Computed values

With r²SCAN, we obtain for CdPb4S2Te3 (space group No. 8) (external pressure of 2 GPa) a theoretical band gap of 0.7 eV.

Calculations on Li2CoMn (space group No. 123) with HSE06 yield a theoretical band gap of 0.0 eV.

With PET-MAD-S 1.6 (machine-learned potential), we obtain for GaIn4Sb5 (space group No. 166) an elastic constant C44 of 39.14 GPa, a Poisson's ratio (Hill average) of 0.293, a longitudinal speed of sound in a polycrystal of 3.492 km/s, a transverse speed of sound in a polycrystal of 1.890 km/s and an elastic Debye temperature of 208.9 K.

Calculations on Cu4SrBa3O8 (space group No. 8) (+1% (010) biaxial strain) with r²SCAN yield a mean in-plane stress, positive in tension of 1.715 GPa.

With PBEsol+D3(BJ), we obtain for Cu2Ge2SSe3 (space group No. 65) (remark: doubtful: it includes the strain energy of another functional's geometry) a formation energy of -0.1 eV per atom.

With PET-OMAD-S (machine-learned potential), we obtain for AgScCaTe3 (space group No. 63) (remark: without LO-TO splitting) a highest zone-center phonon frequency of 219 cm⁻¹.

With AM05, we obtain for 2H delafossite AlCuO2 (+1% (10-10) biaxial strain) a mean electron effective mass of 0.62 electron masses.

Calculations on ZnIr2Ge (space group Fm-3m) with HSE06 yield a density of states within about 0.2 eV of the Fermi level of 0.156 states/eV per atom and a mean Fermi velocity of 5.104 10⁵ m/s.